First-principles data

| Formula | Space group | System | Method | Remark | Result |
|---|---|---|---|---|---|
| trigonal Pt2Al3 | P-3m1 | isolated [0001] wire in vacuum, 1.25 nm in diameter,, 40 atoms per repeat, as Al24Pt16 | RPBE on rescaled r²SCAN geometries | this method missed its lab check on elements' work functions | work function 4.45 eV |
| initially bare TiN(100), after adsorbing 2.8 S per nm² | - | 0.71 nm² cell | r²SCAN+rVV10 | a rebuilt layer, which a real surface needn't reach | work function Φ 5.81 eV; Δφ vs. the unmodified surface 3.01 eV |
| rhodium (111) surface, bare before adsorption, with 4.0 × 10¹⁴ O atoms/cm² adsorbed | - | 0.75 nm² cell | rev-vdW-DF2//r²SCAN+rVV10 | r2SCAN+rVV10 missed its lab check on level shifts; r2SCAN+rVV10's magnetism here may be an artefact | work function Φ 5.86 eV; Δφ vs. the unmodified surface 0.42 eV |
| initially clean NbN(100) with 2.6 nm⁻² N exchanged for O | - | 0.78 nm² cell | r²SCAN+rVV10 | a rebuilt layer, which a real surface needn't reach | work function Φ 3.85 eV; Δφ vs. the unmodified surface 0.67 eV |
| TaC | Fm-3m | free-standing 0.76 nm diameter [100] nanowire, 18 atoms per repeat, as Ta9C9 | RPBE on rescaled r²SCAN geometries | this method missed its lab check on elements' work functions | work function 3.45 eV |
| initially bare Ir(111), after adsorbing 3.9 O per nm² | - | 0.76 nm² cell | rev-vdW-DF2//r²SCAN+rVV10 | r2SCAN+rVV10 missed its lab check on level shifts | work function Φ 6.04 eV; Δφ vs. the unmodified surface 0.28 eV |
| silver (111) surface, bare before adsorption, with 4.6 × 10¹⁴ S atoms/cm² adsorbed | - | 0.86 nm² cell | rev-vdW-DF2//r²SCAN+rVV10 | a rebuilt layer, which a real surface needn't reach; r2SCAN+rVV10 missed its lab check on level shifts | work function Φ 5.47 eV; Δφ vs. the unmodified surface 0.73 eV |
| molybdenum (100) surface, bare before adsorption, with 1.3 × 10¹⁴ Br atoms/cm² adsorbed | - | 0.79 nm² cell | r²SCAN+rVV10 | a rebuilt layer, which a real surface needn't reach; r2SCAN+rVV10's magnetism here may be an artefact; this method missed its lab check on level shifts | work function Φ 4.11 eV; Δφ vs. the unmodified surface -0.04 eV |